Simulation summary

| Formula | System | Functional | Ground-state spin multiplicity (2S + 1) |
|---|---|---|---|
| gaseous VH2⁻ | anion of: vanadium dihydride | ωB97M-V//ωB97X-D3(BJ) | 5 |
| gaseous GeCl2(NMe2)⁺ | cation of: dichloro(dimethylamido)germanium | ωB97M-V//ωB97X-D3(BJ) | 1 |